First-principles data

Within DFT-PBE, ordered Rb$_{0.5}$Li$_{0.5}$TaO$_{3}$ in Pmm2 (+2% axial strain in the [100] direction) is found to have a calculated energy band gap of 2.1 eV. Within PET-MAD-S 1.6+D3(BJ) (machine-learned potential), K4I3Cl in Pm-3m is found to have a bulk modulus B$_{0}$ of 14 GPa.